Computed values

HSE06 gives orthorhombic Al2 Co1 Nb4 Ni5 (space group Amm2, #38) (remark: doubtful: the cell and its end members may not have kept one structure) an energy of mixing from Nb2Co3Al and Nb2Ni3Al in the P63/mmc structure of -5.567 meV/atom.